First-principles data

At the GGA-PBE level, cubic SrVO3 ((110) plane strained biaxially by -1.5%, remaining dimensions unchanged) shows a mean distance to the nearest neighbour of 2.071 Å, a shortest distance from O to its first shell of neighbours of 1.907 Å and a longest distance from O to its first shell of neighbours of 1.922 Å.